| formula | symmetry | case | method | remark | result |
|---|---|---|---|---|---|
| Ba3In2O6 | I4/mmm | neutral O vacancy defect, 8g site at (0, 0.5, 0.08), under O-rich conditions | r2SCAN meta-GGA | - | unrelaxed defect formation energy 4.02 eV; change in net magnetic moment 0.0 μB |
| hexagonal Al4SiC4 | - | neutral Al vacancy defect, 2b position, (x, y, z) = (1/3, 2/3, 0.3), Al-rich chemical potential | r2SCAN meta-GGA | - | unrelaxed defect formation energy 5.87 eV; change in net magnetic moment 1.2 μB |
| CuPdP2O7 | C2/c | neutral Pd vacancy, Pd-rich | r2SCAN meta-GGA | - | unrelaxed defect formation energy 4.01 eV |
| Ba2CaB6O12 | R-3 | neutral Ba vacancy defect, Ba-rich limit | r2SCAN meta-GGA | - | unrelaxed defect formation energy 12.36 eV; change in net magnetic moment 2 μB |
| double perovskite Ba2InNbO6 | - | neutral Nb vacancy defect, Nb-rich limit | r2SCAN meta-GGA | - | unrelaxed defect formation energy 19.30 eV; change in net magnetic moment 1 μB |
| YPdGa | Pnma | neutral Pd vacancy, Pd-rich | r2SCAN meta-GGA | - | unrelaxed defect formation energy 2.57 eV; change in net magnetic moment 0.0 μB |
| 3R-GaSe | - | neutral Se vacancy defect, 3a site (0, 0, 0.48), Se-rich conditions | r2SCAN+rVV10 | - | unrelaxed defect formation energy 3.52 eV; change in net magnetic moment 0.0 μB |
| Sc2Fe3Si5 | P4/mnc | neutral Fe vacancy defect, Fe-rich environment, lattice site 8h, frac. coords 0.36 0.62 0 | r2SCAN meta-GGA | - | unrelaxed defect formation energy 2.07 eV; change in net magnetic moment 0.6 μB |
| BaSb2B4O12 | C2/c | neutral O vacancy defect, Wyckoff site 8f, x = 0.19, y = 0.18, z = 0.15, O-rich chemical potential | r2SCAN meta-GGA | - | unrelaxed defect formation energy 4.25 eV; change in net magnetic moment 0.0 μB |
| ZrAg2 | I4/mmm | neutral Ag vacancy, Ag-rich | r2SCAN meta-GGA | Another defect let the crystal relax to a form that is 6 meV per atom lower, so the crystal may be unstable, though in a metal so small a gain may come from the sampling of k-points | unrelaxed defect formation energy 1.34 eV; change in net magnetic moment 0.2 μB |
| La2ScTaO7 | Imma | neutral Ta vacancy, Ta-rich | r2SCAN meta-GGA | - | unrelaxed defect formation energy 19.94 eV; change in net magnetic moment 1 μB |
| C16H12Ag2N8 | P-1 | neutral Ag vacancy defect, Ag-rich limit | r2SCAN+rVV10 | - | unrelaxed defect formation energy 1.74 eV; change in net magnetic moment 1 μB |